DFT results

product state of O-H* + Ru(EtCp)(dmpd) → O-Ru(EtCp)* + Hdmpd on a-HfO₂ at 6.7 OH nm⁻², reaction Ru(EtCp)* + H2 → RuH* + EtCpH, 1.19 nm² surface unit cell; rev-vdW-DF2//r2SCAN+rVV10 (remark: not checked against measurements; one patch of a glass that a learned potential made; the reference surface relaxed to a lower form); net reaction energy with reactants and products at infinite separation: 2.89 eV; reaction energy from the separated reactants to the separated products, with the surface annealed: 2.48 eV